P42/mnm IrO2(100) on C2/m Ga2O3(100) was studied in r²SCAN+rVV10, where its shortest nearest-neighbor distance across the interface equals 1.86 Å and its interface dipole potential equals 0.933 eV.